Simulation summary

- ZnGaInO<sub>4</sub> (P2/m), oxygen self-interstitial next to a tungsten atom occupying an indium lattice site, cation-ordered structure, In site coordinated by 6 O, average distance 2.19 Å, total magnetic moment 0 μB for q = +1 and 1 μB for q = 0, metastable configuration for q = +1: r2SCAN (remark: one charge would lose its carrier to a band; this method missed its lab check) ε(+/0) − E<sub>v</sub> 1.93 eV, donor ionization energy (+/0) -0.13 eV
- rhombohedral Bi<sub>2</sub>Se<sub>3</sub>, tantalum atom occupying a bismuth lattice site: DD-RSH-CAM + a hydrogenic model with r2SCAN's band mass (remark: spin-orbit coupling matters here, and is left out; less sure for a partly filled d or f shell; this method missed its lab check) ε(2+/+) − E<sub>v</sub> 0.75 eV, E<sub>c</sub> − ε(2+/+) 0.00 eV, ε(+/0) − E<sub>v</sub> 0.75 eV, donor ionization energy (+/0) 0.00 eV
- zircon (ZrSiO<sub>4</sub>), phosphorus atom occupying a silicon lattice site next to a lanthanum atom occupying a zirconium lattice site, minimum-energy configuration at every charge state: r2SCAN (remark: its two charges lie on unlike sites or axes; not checked against measurements) ε(0/2-) − E<sub>v</sub> 4.98 eV, ∂(ε(0/-2) − E<sub>VBM</sub>)/∂P 23 meV/GPa, pressure coefficient of the energy separation from the (0/-2) level up to the CBM 5 meV/GPa
- monoclinic HfO2 (P21/c), W on Hf's site next to a vacancy of O, on the O site with 3 Hf neighbours at a mean 2.08 Å, net spin 2 μB at charge -2 and 1 μB at charge -3: r2SCAN (remark: the spin is unsure; this method missed its lab check) ε(2-/3-) − E<sub>v</sub> 4.16 eV, E<sub>c</sub> − ε(2-/3-) 0.42 eV
- single interstitial Ti atom in a-Si<sub>3</sub>N<sub>4</sub>, lowest-energy site per supercell, averaged over supercells: DD-PBE0 on r2SCAN geometries (remark: not checked against measurements; a learned potential made the glass; the guest binds to a flaw of the glass in some cells; charge or spin leaves the guest in some cells; this method may prefer other sites) ε(3+/2+) − E<sub>v</sub> 2.06 eV, ε(2+/+) − E<sub>v</sub> 2.08 eV
- ZrHfO<sub>4</sub> (Pc), tantalum atom occupying a hafnium lattice site next to a lanthanum atom occupying a hafnium lattice site, ordered alloy, ground-state structure in each charge state: HSE06 (remark: not checked against measurements) acceptor ionization energy (0/-) 4.85 eV, ∂(ε(0/-1) − E<sub>VBM</sub>)/∂P 14 meV/GPa, pressure coefficient of the energy separation from the (0/-1) level up to the CBM -3 meV/GPa
- ZrO<sub>2</sub> (Pca2<sub>1</sub>), rhenium atom occupying a zirconium lattice site: DD-RSH-CAM (remark: spin-orbit coupling matters here, and is left out; less sure for a partly filled d or f shell; an unsure finite-size correction) ε(4-/5-) − E<sub>v</sub> 5.53 eV, E<sub>c</sub> − ε(4-/5-) 0.94 eV
- zinc-blende InP, copper atom occupying an indium lattice site, overall spin moment 2 μB when the defect charge is 0, 1 μB when it is -1: HSE06 acceptor ionization energy (0/-) 0.24 eV, E<sub>c</sub> − ε(0/-) 1.11 eV; vs lab value: InP (F-43m): defect level above the valence band = 0.06 eV (for Cu, acceptor)
- wurtzite GaN, nitrogen self-interstitial next to an indium atom occupying a gallium lattice site, overall spin moment 1 μB when the defect charge is 0, 0 μB when it is -1: HISS (remark: the pair isn't bound at some charges; this method missed its lab check) acceptor ionization energy (0/-) 3.07 eV, E<sub>c</sub> − ε(0/-) 0.98 eV
- ZnMgO<sub>2</sub> (Pmc2<sub>1</sub>), erbium atom occupying a magnesium lattice site, ordered alloy: DD-RSH-CAM + a hydrogenic model with r2SCAN's band mass (remark: the host's gap may be too wide; this method missed its lab check; 4f levels left out) ε(+/0) − E<sub>v</sub> 5.65 eV, donor ionization energy (+/0) 0.08 eV
- sinoite (Si<sub>2</sub>N<sub>2</sub>O), antisite oxygen on the nitrogen sublattice next to an aluminum atom occupying a silicon lattice site, minimum-energy configuration at every charge state: HSE06 (remark: not checked against measurements) ε(+/0) − E<sub>v</sub> 0.04 eV, ∂(ε(+1/0) − E<sub>VBM</sub>)/∂P 9 meV/GPa, pressure coefficient of the energy separation from the (+1/0) level up to the CBM 49 meV/GPa
- sapphire (Al<sub>2</sub>O<sub>3</sub>), carbon atom occupying an oxygen lattice site, total magnetization (μB): 1 for q = -1, 0 for q = -2, metastable minimum for q = -2: HISS (remark: this method missed its lab check) ε(-/2-) − E<sub>v</sub> 6.35 eV, E<sub>c</sub> − ε(-/2-) 3.10 eV